Simulation summary

formula	symmetry	theory	remark	energy of mixing from WMoSeTe3 and ZrMoSeTe3 in the Pm structure [meV/atom]
ZrWMo2Se2Te6	Pm, #6	r2SCAN+rVV10	doubtful: it includes the strain energy of another functional's geometry	33.93